Q: What does r2SCAN ΔSCF on r2SCAN+rVV10 geometries give for a surface Ti atom (bonded to 5 O, and to F of the adsorbate; 0.8 Å below the adsorbate-free surface's top heavy atom) beside intact adsorbed BF3 on clean (101)-oriented anatase-type TiO₂ surface (areal coverage of 0.86 per square nanometer) (remark: its lab check passed, but had no case like this; less sure for a transition metal in a compound)?
A: The core-level Ti 2p3/2 binding-energy shift (relative to the substrate's own line) is 0.24 eV, the initial-state part of the Ti 2p3/2 shift (relative to the substrate's own line) is 0.09 eV and the final-state (screening) part of the Ti 2p3/2 shift (relative to the substrate's own line) is 0.15 eV.